According to transition-state theory on HSE06-D3(BJ)//r2SCAN+rVV10, bis(dimethylamino)dimethylsilane adsorbed on SiOCH model surface of methylated a-SiO$_{2}$ (2.8 Si-CH$_{3}$/nm², 1.4 OH/nm²) (lateral cell area: 1.45 nm²) (remark: not checked against measurements; one patch of a glass that a learned potential made; the slab may have a lower form) has an Arrhenius E$_{a}$ for molecular desorption at 250 °C of 0.86 eV, a log10 of the molecular desorption rate constant in s⁻¹ at 150 °C of 8.0, a log10 of the molecular desorption rate constant in s⁻¹ at 250 °C of 10.0, a log10 of the molecular desorption rate constant in s⁻¹ at 350 °C of 11.3 and a log10 of the molecular desorption rate constant in s⁻¹ at 450 °C of 12.2. At the transition-state theory on rev-vdW-DF2//r2SCAN+rVV10 level, SiH4 adsorbed on amorphous Si3N4 with 4.3 NH2 and 4.3 NH per nm² (1.16 nm² cell) (remark: not checked against measurements; one patch of a glass that a learned potential made; the slab has a lower form) shows an Arrhenius E$_{a}$ for molecular desorption at 250 °C of 0.23 eV, a log10 of the molecular desorption rate constant in s⁻¹ at 150 °C of 11.9, a log10 of the molecular desorption rate constant in s⁻¹ at 250 °C of 12.5, a log10 of the molecular desorption rate constant in s⁻¹ at 350 °C of 12.8 and a log10 of the molecular desorption rate constant in s⁻¹ at 450 °C of 13.0. At the transition-state theory on r2SCAN+rVV10 level, tetrakis(tert-butoxo)hafnium adsorbed on a full inhibitor layer of trimethoxy(propyl)silane (bound by Si(nPr)(OMe)3 → SiC5H13O2* + CH2O* + ½ H2; 2.0 per nm²) on pristine W(110) (lateral cell area: 1.48 nm²) (remark: not checked against measurements; with estimated vibrations) shows an Arrhenius E$_{a}$ for molecular desorption at 250 °C of 0.96 eV, a log10(A$_{des}$ / s⁻¹) for molecular desorption at 250 °C of 20.8, a log10 of the molecular desorption rate constant in s⁻¹ at 150 °C of 9.4, a log10 of the molecular desorption rate constant in s⁻¹ at 250 °C of 11.6 and a log10 of the molecular desorption rate constant in s⁻¹ at 350 °C of 13.1.